[PBEsol on HSE06 geometries] 4H-silicon carbide [P6_3mc, hexagonal], defect pair of a titanium-for-silicon substitution and a chlorine-for-carbon substitution (TiSi–ClC), 4H polytype, charge -1, spin 1, on the quasi-cubic site of C and the quasi-cubic site of Si, about Cs symmetry, nucleus: Si with 4 C at 1.81 to 1.91 Å, 3.17 Å from the atom with the most spin, mean of 4 alike: net spin on the atom (in its Voronoi cell) = 0.016 electrons
[ωB97X-D3(BJ)] gas-phase protolysis NiCp(NO) + HCl → NiCl(NO) + CpH: H-Cl distance (reacting bond in the second reactant) = 1.28 Å, H-Cl Mayer bond order (reacting bond in the second reactant) = 0.99